First-principles data

r2SCAN meta-GGA gives MgCr2Al10 in Cmcm a Drude plasma frequency of 2.82 eV, a √⟨v_F²⟩ of 3.63 ×10⁵ m/s, a ρ·λ of 24.9 ×10⁻¹⁶ Ω m², an ω_p,min of 2.60 eV, a max. plasma freq. of 3.14 eV and a ρλ product along the best axis of 22.0 ×10⁻¹⁶ Ω m².

r2SCAN meta-GGA predicts that CaCo3As2 in C2/m has a Drude plasma frequency of 2.60 eV, a √⟨v_F²⟩ of 2.85 ×10⁵ m/s, a ρ·λ of 26.1 ×10⁻¹⁶ Ω m², an ω_p,min of 1.85 eV, a max. plasma freq. of 3.48 eV and a ρλ product along the best axis of 15.9 ×10⁻¹⁶ Ω m².

r2SCAN meta-GGA predicts that Hf2Nb2Pd in I4/mmm has a Drude plasma frequency of 4.80 eV, a √⟨v_F²⟩ of 4.53 ×10⁵ m/s, a ρ·λ of 10.0 ×10⁻¹⁶ Ω m², an ω_p,min of 3.66 eV, a max. plasma freq. of 5.28 eV and a ρλ product along the best axis of 8.41 ×10⁻¹⁶ Ω m².

r2SCAN meta-GGA gives La2RuPt3As4 in P-4m2 a Drude plasma frequency of 2.74 eV, a √⟨v_F²⟩ of 4.55 ×10⁵ m/s, a ρ·λ of 34.9 ×10⁻¹⁶ Ω m², an ω_p,min of 2.37 eV, a max. plasma freq. of 2.91 eV and a ρλ product along the best axis of 30.6 ×10⁻¹⁶ Ω m².

r2SCAN meta-GGA gives LaNi4Pt in Cmmm a Drude plasma frequency of 3.99 eV, a √⟨v_F²⟩ of 3.64 ×10⁵ m/s, a ρ·λ of 12.7 ×10⁻¹⁶ Ω m², an ω_p,min of 3.78 eV, a max. plasma freq. of 4.36 eV and a ρλ product along the best axis of 10.4 ×10⁻¹⁶ Ω m².

r2SCAN meta-GGA gives CaMnAgP in P4/nmm a Drude plasma frequency of 2.91 eV, a √⟨v_F²⟩ of 3.26 ×10⁵ m/s, a ρ·λ of 23.8 ×10⁻¹⁶ Ω m², an ω_p,min of 1.79 eV, a max. plasma freq. of 3.34 eV and a ρλ product along the best axis of 20.7 ×10⁻¹⁶ Ω m².

r2SCAN meta-GGA predicts that Sc2Hf3Zn2 in R3m has a Drude plasma frequency of 2.06 eV, a √⟨v_F²⟩ of 2.63 ×10⁵ m/s, a ρ·λ of 32.8 ×10⁻¹⁶ Ω m², an ω_p,min of 1.97 eV, a max. plasma freq. of 2.10 eV and a ρλ product along the best axis of 32.6 ×10⁻¹⁶ Ω m².

r2SCAN meta-GGA predicts that CoPd2Pt in P4mm has a Drude plasma frequency of 6.67 eV, a √⟨v_F²⟩ of 5.27 ×10⁵ m/s, a ρ·λ of 6.73 ×10⁻¹⁶ Ω m², an ω_p,min of 5.32 eV, a max. plasma freq. of 7.25 eV and a ρλ product along the best axis of 5.57 ×10⁻¹⁶ Ω m².

r2SCAN meta-GGA predicts that Y4Co2Ga5 in P2/m has a Drude plasma frequency of 2.95 eV, a √⟨v_F²⟩ of 3.45 ×10⁵ m/s, a ρ·λ of 22.2 ×10⁻¹⁶ Ω m², an ω_p,min of 1.92 eV, a max. plasma freq. of 4.16 eV and a ρλ product along the best axis of 12.3 ×10⁻¹⁶ Ω m².

r2SCAN meta-GGA predicts that YAgZn2 in Cmcm has a Drude plasma frequency of 4.69 eV, a √⟨v_F²⟩ of 4.94 ×10⁵ m/s, a ρ·λ of 12.0 ×10⁻¹⁶ Ω m², an ω_p,min of 4.00 eV, a max. plasma freq. of 5.45 eV and a ρλ product along the best axis of 9.52 ×10⁻¹⁶ Ω m².

r²SCAN+rVV10 predicts that SrSnAs in P4/nmm has a Drude plasma frequency of 4.04 eV, a √⟨v_F²⟩ of 8.00 ×10⁵ m/s, a ρ·λ of 27.1 ×10⁻¹⁶ Ω m², an ω_p,min of 1.97 eV, a max. plasma freq. of 4.75 eV and a ρλ product along the best axis of 20.7 ×10⁻¹⁶ Ω m².

r2SCAN meta-GGA predicts that BaCa2Ag in Cmcm has a Drude plasma frequency of 2.72 eV, a √⟨v_F²⟩ of 3.53 ×10⁵ m/s, a ρ·λ of 25.0 ×10⁻¹⁶ Ω m², an ω_p,min of 2.54 eV, a max. plasma freq. of 2.97 eV and a ρλ product along the best axis of 21.0 ×10⁻¹⁶ Ω m².

r2SCAN meta-GGA gives Nb4InC2Bi in P-6m2 a Drude plasma frequency of 4.26 eV, a √⟨v_F²⟩ of 5.11 ×10⁵ m/s, a ρ·λ of 15.0 ×10⁻¹⁶ Ω m², an ω_p,min of 2.57 eV, a max. plasma freq. of 4.90 eV and a ρλ product along the best axis of 11.7 ×10⁻¹⁶ Ω m².

r2SCAN meta-GGA gives ScZr4 in Imma a Drude plasma frequency of 2.79 eV, a √⟨v_F²⟩ of 2.92 ×10⁵ m/s, a ρ·λ of 21.0 ×10⁻¹⁶ Ω m², an ω_p,min of 1.79 eV, a max. plasma freq. of 3.52 eV and a ρλ product along the best axis of 14.2 ×10⁻¹⁶ Ω m².

r2SCAN meta-GGA predicts that Nb4FeSi in P4/mcc has a Drude plasma frequency of 1.93 eV, a √⟨v_F²⟩ of 1.61 ×10⁵ m/s, a ρ·λ of 24.2 ×10⁻¹⁶ Ω m², an ω_p,min of 1.68 eV, a max. plasma freq. of 2.35 eV and a ρλ product along the best axis of 17.6 ×10⁻¹⁶ Ω m².

r2SCAN meta-GGA predicts that ordered Zr0.5Ti0.5Ta0.5Nb0.5 in F-43m has a Drude plasma frequency of 5.71 eV, a √⟨v_F²⟩ of 4.42 ×10⁵ m/s, a ρ·λ of 7.12 ×10⁻¹⁶ Ω m² and a current spin polarisation P of 21 %.

r2SCAN meta-GGA predicts that BaAu4Ge12 in Im-3 has a Drude plasma frequency of 2.43 eV, a √⟨v_F²⟩ of 4.28 ×10⁵ m/s and a ρ·λ of 39.8 ×10⁻¹⁶ Ω m².

r2SCAN meta-GGA predicts that Ta2V3Cu in P63/mmc has a Drude plasma frequency of 2.89 eV, a √⟨v_F²⟩ of 2.51 ×10⁵ m/s, a ρ·λ of 15.6 ×10⁻¹⁶ Ω m², an ω_p,min of 2.80 eV, a max. plasma freq. of 3.05 eV and a ρλ product along the best axis of 14.2 ×10⁻¹⁶ Ω m².

r2SCAN meta-GGA predicts that Zr6P5 in C2/m has a Drude plasma frequency of 2.72 eV, a √⟨v_F²⟩ of 3.36 ×10⁵ m/s, a ρ·λ of 24.7 ×10⁻¹⁶ Ω m², an ω_p,min of 2.58 eV, a max. plasma freq. of 2.79 eV and a ρλ product along the best axis of 23.4 ×10⁻¹⁶ Ω m².

r2SCAN meta-GGA predicts that Mn5Rh in Amm2 has a Drude plasma frequency of 2.70 eV, a √⟨v_F²⟩ of 2.60 ×10⁵ m/s, a ρ·λ of 19.3 ×10⁻¹⁶ Ω m², an ω_p,min of 1.76 eV, a max. plasma freq. of 3.16 eV and a ρλ product along the best axis of 14.2 ×10⁻¹⁶ Ω m².

r²SCAN+U+rVV10 predicts that K3Cu2PdBr9 in P-3m1 has a Drude plasma frequency of 1.80 eV, a √⟨v_F²⟩ of 3.55 ×10⁵ m/s, a ρ·λ of 56.5 ×10⁻¹⁶ Ω m², an ω_p,min of 1.78 eV, a max. plasma freq. of 1.82 eV and a ρλ product along the best axis of 53.6 ×10⁻¹⁶ Ω m².

r2SCAN meta-GGA predicts that Y3Ni2Si2 in Immm has a Drude plasma frequency of 2.85 eV, a √⟨v_F²⟩ of 3.31 ×10⁵ m/s, a ρ·λ of 21.1 ×10⁻¹⁶ Ω m², an ω_p,min of 2.15 eV, a max. plasma freq. of 3.74 eV and a ρλ product along the best axis of 13.0 ×10⁻¹⁶ Ω m².

r2SCAN meta-GGA predicts that Sc2Hf2Ag in I4/mmm has a Drude plasma frequency of 3.28 eV, a √⟨v_F²⟩ of 3.06 ×10⁵ m/s, a ρ·λ of 15.5 ×10⁻¹⁶ Ω m², an ω_p,min of 2.72 eV, a max. plasma freq. of 3.53 eV and a ρλ product along the best axis of 13.8 ×10⁻¹⁶ Ω m².

r2SCAN meta-GGA gives CaCePt2As2 in P-3m1 a Drude plasma frequency of 3.11 eV, a √⟨v_F²⟩ of 3.13 ×10⁵ m/s, a ρ·λ of 24.8 ×10⁻¹⁶ Ω m², an ω_p,min of 0.94 eV, a max. plasma freq. of 3.76 eV and a ρλ product along the best axis of 18.4 ×10⁻¹⁶ Ω m².

r2SCAN meta-GGA gives Ti2Pt9Ge in P4/mmm a Drude plasma frequency of 2.03 eV, a √⟨v_F²⟩ of 2.89 ×10⁵ m/s, a ρ·λ of 36.2 ×10⁻¹⁶ Ω m², an ω_p,min of 1.78 eV, a max. plasma freq. of 2.15 eV and a ρλ product along the best axis of 32.4 ×10⁻¹⁶ Ω m².

r2SCAN meta-GGA predicts that CrRh5Zn4 in P4/mmm has a Drude plasma frequency of 4.31 eV, a √⟨v_F²⟩ of 4.19 ×10⁵ m/s, a ρ·λ of 12.3 ×10⁻¹⁶ Ω m², an ω_p,min of 3.72 eV, a max. plasma freq. of 4.58 eV and a ρλ product along the best axis of 11.1 ×10⁻¹⁶ Ω m².

r2SCAN meta-GGA gives Mn3Rh5 in Amm2 a Drude plasma frequency of 3.56 eV, a √⟨v_F²⟩ of 2.39 ×10⁵ m/s, a ρ·λ of 10.8 ×10⁻¹⁶ Ω m², an ω_p,min of 3.21 eV, a max. plasma freq. of 4.03 eV and a ρλ product along the best axis of 8.81 ×10⁻¹⁶ Ω m².

r2SCAN meta-GGA predicts that V5GaC2 in Immm has a Drude plasma frequency of 3.18 eV, a √⟨v_F²⟩ of 3.38 ×10⁵ m/s, a ρ·λ of 17.1 ×10⁻¹⁶ Ω m², an ω_p,min of 2.43 eV, a max. plasma freq. of 3.57 eV and a ρλ product along the best axis of 12.5 ×10⁻¹⁶ Ω m².

r2SCAN meta-GGA predicts that Sr6MgAu in Amm2 has a Drude plasma frequency of 2.08 eV, a √⟨v_F²⟩ of 2.98 ×10⁵ m/s, a ρ·λ of 36.9 ×10⁻¹⁶ Ω m², an ω_p,min of 1.86 eV, a max. plasma freq. of 2.36 eV and a ρλ product along the best axis of 29.2 ×10⁻¹⁶ Ω m².

r2SCAN meta-GGA predicts that BaSbTeO6 in P312 has a Drude plasma frequency of 1.19 eV, a √⟨v_F²⟩ of 1.51 ×10⁵ m/s, a ρ·λ of 67.1 ×10⁻¹⁶ Ω m², an ω_p,min of 0.51 eV, a max. plasma freq. of 1.41 eV and a ρλ product along the best axis of 47.5 ×10⁻¹⁶ Ω m².

r2SCAN meta-GGA gives NiPd3Cu4 in P4/mmm a Drude plasma frequency of 5.02 eV, a √⟨v_F²⟩ of 4.99 ×10⁵ m/s, a ρ·λ of 12.5 ×10⁻¹⁶ Ω m², an ω_p,min of 4.91 eV, a max. plasma freq. of 5.07 eV and a ρλ product along the best axis of 12.1 ×10⁻¹⁶ Ω m².

r2SCAN meta-GGA gives Mg2AuBi in P4/mmm a Drude plasma frequency of 8.13 eV, a √⟨v_F²⟩ of 13.6 ×10⁵ m/s, a ρ·λ of 10.5 ×10⁻¹⁶ Ω m², an ω_p,min of 7.10 eV, a max. plasma freq. of 8.59 eV and a ρλ product along the best axis of 9.72 ×10⁻¹⁶ Ω m².